{"compound": "12R-lead(II) iodide", "method": "HSE06+D3", "calculated min. direct gap [eV]": 2.82, "ρ [g/cm³]": 6.32, "ΔE vs. competing phases [meV atom⁻¹]": -671, "lab value": "PbI2 (P-3m1): density = 6.16 g/cm³ (specific gravity); PbI2 (hexagonal, P-3m1): band gap = 2.3 eV (300 K, direct)"}